Computed values

Rh2Si (Fm-3m, No. 225) by r2SCAN => unscreened free-carrier plasma energy ħω_p 7.85 eV, lowest plasmon energy ħω_pl 19.79 eV, plasmonic figure of merit −ε′/ε″ at 633 nm 0.77, solar absorptance of an opaque sample 29 %, daylight transmission at 10 nm thickness 36 %, mean ε2 over 800–2500 nm (interband only, no Drude term) 18
WTa3 (Immm, No. 71) by r2SCAN => unscreened free-carrier plasma energy ħω_p 6.84 eV, minimum principal-axis bare plasma energy ħω_p,min 5.70 eV, lowest plasmon energy ħω_pl 23.28 eV, plasmonic figure of merit −ε′/ε″ at 633 nm 0.01, solar absorptance of an opaque sample 36 %, daylight transmission at 10 nm thickness 27 %
SrRu4B4 (P42/n) by r2SCAN => unscreened free-carrier plasma energy ħω_p 2.28 eV, minimum principal-axis bare plasma energy ħω_p,min 2.11 eV, lowest plasmon energy ħω_pl 18.92 eV, solar absorptance of an opaque sample 48 %, daylight transmission at 10 nm thickness 23 %, width of the hyperbolic frequency range 0.00 eV
In6PtLa (P4/mmm, No. 123) by r2SCAN => unscreened free-carrier plasma energy ħω_p 4.32 eV, minimum principal-axis bare plasma energy ħω_p,min 3.65 eV, lowest plasmon energy ħω_pl 11.88 eV, plasmonic figure of merit −ε′/ε″ at 633 nm 0.08, solar absorptance of an opaque sample 36 %, daylight transmission at 10 nm thickness 16 %